r2SCAN meta-GGA run on amorphous InGaZnO4 with a low mass density of 4.75 g cm⁻³, Zn atom (bonded to 3 O; 3.33 Å from the defect) at an O vacancy (charge 0; the missing O was bonded to 3 In; nearest metals In at 1.9 Å, In at 2.0 Å, In at 3.0 Å, Zn at 3.3 Å and In at 3.6 Å) (remark: not checked against measurements; a learned potential made the glass; with the core hole its sign may differ) finished: Zn 1s XPS binding energy shift (initial-state approximation) referenced to the mean of all Zn sites in the defect-free film = 0.66 eV, initial-state ΔBE(Zn 1s) vs. the same atom without the defect = 0.10 eV
r2SCAN meta-GGA run on amorphous In-Ga-Zn-O (In:Ga:Zn = 1:1:2), Zn atom (bonded to 4 O; 3.59 Å from the defect) at an O vacancy holding two H (charge +2; as one H on metal and a hydroxyl; the missing O was bonded to 2 In and 2 Zn; nearest metals In at 2.0 Å, Zn at 2.5 Å, In at 2.8 Å, Zn at 3.1 Å and Zn at 3.5 Å) (remark: not checked against measurements; a learned potential made the glass; without the cell's charged background, about 0.2 eV higher per unit of positive charge; with the core hole its sign may differ) finished: Zn 1s XPS binding energy shift (initial-state approximation) referenced to the mean of all Zn sites in the defect-free film = -0.10 eV, initial-state ΔBE(Zn 1s) vs. the same atom without the defect = 0.00 eV
r2SCAN meta-GGA run on amorphous indium zinc oxide with an atomic In:Zn ratio of 1:3, Zn atom (with a share of the trapped electrons; neighbours O at 1.98, 2.06 and 2.07 Å; nearest metal Zn at 2.61 Å; 1.7 Å from the defect) at an O vacancy (charge 0; the missing O was bonded to 1 In and 3 Zn; nearest metals Zn at 1.7 Å, Zn at 1.8 Å, In at 2.0 Å, Zn at 2.4 Å and In at 3.3 Å) (remark: not checked against measurements; a learned potential made the glass; with the core hole its sign may differ) finished: Zn 1s XPS binding energy shift (initial-state approximation) referenced to the mean of all Zn sites in the defect-free film = 0.89 eV, initial-state ΔBE(Zn 1s) vs. the same atom without the defect = 0.81 eV
r2SCAN meta-GGA run on amorphous In-Ga-Zn-O (In:Ga:Zn = 5:1:6), Zn atom (bonded to 5 O; 2.70 Å from the defect) at interstitial H (charge -1; as a hydroxyl; nearest metals In at 2.5 Å, In at 2.6 Å, Zn at 2.6 Å, Zn at 2.7 Å and In at 2.9 Å) (remark: not checked against measurements; a learned potential made the glass; it may ionize in a larger cell; metals trap two of the electrons, and in HSE06 such forms are almost never as stable as charge +1; includes a lasting rearrangement of the glass; without the cell's charged background, about 0.2 eV higher per unit of positive charge; with the core hole its sign may differ) finished: Zn 1s XPS binding energy shift (initial-state approximation) referenced to the mean of all Zn sites in the defect-free film = 0.42 eV, initial-state ΔBE(Zn 1s) vs. the same atom without the defect = 0.53 eV
r2SCAN meta-GGA run on amorphous In-Ga-Zn-O (In:Ga:Zn = 1:1:4), Zn atom (bonded to 4 O; 2.80 Å from the defect) at an O vacancy holding one H (charge +1; as H on metal; the missing O was bonded to 4 Zn; nearest metals Zn at 1.9 Å, Zn at 2.1 Å, Zn at 2.4 Å, Zn at 2.8 Å and Zn at 2.9 Å) (remark: not checked against measurements; a learned potential made the glass; without the cell's charged background, about 0.2 eV higher per unit of positive charge; with the core hole its sign may differ) finished: Zn 1s XPS binding energy shift (initial-state approximation) referenced to the mean of all Zn sites in the defect-free film = 0.38 eV, initial-state ΔBE(Zn 1s) vs. the same atom without the defect = 0.08 eV
r2SCAN meta-GGA run on amorphous In-Ga-Zn-O (In:Ga:Zn = 1:2:1), Zn atom (bonded to 4 O; 3.97 Å from the defect) at an O vacancy holding one H (charge -1; as H on metal; the missing O was bonded to 1 In, 2 Ga and 1 Zn; nearest metals Ga at 1.6 Å, In at 1.8 Å, Ga at 2.1 Å, Zn at 2.6 Å and Zn at 3.6 Å) (remark: not checked against measurements; a learned potential made the glass; metals trap two of the electrons, and in HSE06 such forms are almost never as stable as charge +1; without the cell's charged background, about 0.2 eV higher per unit of positive charge; with the core hole its sign may differ) finished: Zn 1s XPS binding energy shift (initial-state approximation) referenced to the mean of all Zn sites in the defect-free film = -0.63 eV, initial-state ΔBE(Zn 1s) vs. the same atom without the defect = -0.30 eV